Calculated properties

Calculations on the reaction SiH3Cl(g) → SiH3* + Cl* (dissociative adsorption) at two top atoms that surface each other across a trough (bare Si and bare Si) on otherwise H-saturated Si(110) (periodic surface cell, 1.25 nm²) with r2SCAN+rVV10 yield a zero-point correction to the activation barrier (from the adsorbed state) of -0.03 eV, a zero-point correction to the transition-state energy (relative to the separated reactants) of -0.02 eV, a zero-point correction to the adsorption energy before reaction of 0.01 eV and a zero-point correction to the reaction energy (from the separated reactants to the product) of 0.04 eV.